HSEsol gives BaPo [F-43m, no. 216] a calculated band-gap energy of 2.6 eV.
GGA-PBE gives LaDyRh2 [Fm-3m, no. 225] (remark: 4f levels left out) a calculated band-gap energy of 0.0 eV.
HSE gives KAgAu2Se2 [C2/m, no. 12] a calculated band-gap energy of 2.1 eV.
GGA-PBE gives TaW2B3 [Cmcm] (no spin) a calculated band-gap energy of 0.0 eV.
r²SCAN predicts that glaserite-type Tl2MoO4 [P-3m1, no. 164] has a calculated band-gap energy of 3.4 eV.
HSE gives Ca2YSbO6 [R-3, no. 148] a calculated band-gap energy of 5.8 eV.
HSE predicts that LiNiRuF6 [R3, no. 146] has a calculated band-gap energy of 2.8 eV.
r²SCAN predicts that ThSi2-type BaGe2 has a calculated band-gap energy of 0.0 eV. Experimentally, BaGe2 (orthorhombic, Pnma) has a band gap of 1.0 eV.
r2SCAN+rVV10 gives Ca6Rh [P-31m, no. 162] a calculated band-gap energy of 0.0 eV.
r2SCAN+rVV10 predicts that GdPtCuZn3 [R3m] has a calculated band-gap energy of 0.4 eV.
r²SCAN gives Ag2SiTe3 [Imm2, no. 44] a calculated band-gap energy of 0.0 eV.
r2SCAN+U gives TbCrO4 [P21/c] (remark: 4f levels left out) a calculated band-gap energy of 0.5 eV.
r2SCAN+rVV10 gives Na2GeP2S6 [P312, no. 149] a calculated band-gap energy of 2.1 eV.
r²SCAN gives CeSn4As5 [R-3m, no. 166] a calculated band-gap energy of 0.0 eV.
r²SCAN predicts that Lu3TaN4 [Pm-3m] has a calculated band-gap energy of 0.0 eV.
HSE predicts that HBO2 [P1, no. 1] has a calculated band-gap energy of 8.0 eV.